We ran r2SCAN+rVV10 on monolayer PdSe2 on WSi2(110) (remark: the sheet didn't stay whole) and found that its unrelaxed work of separation is 2.80 J/m², its spacing is 2.57 Å, its work function of the contact is 4.30 eV and its change of vacuum level on adding the sheet is 0.873 eV. When a Ti(10-11) contact to InSe monolayer is calculated with r2SCAN+rVV10 (remark: the sheet didn't stay whole), the unrelaxed work of separation is 4.91 J/m², the spacing is 1.39 Å, the work function of the contact is 4.05 eV and the change of vacuum level on adding the sheet is 1.04 eV.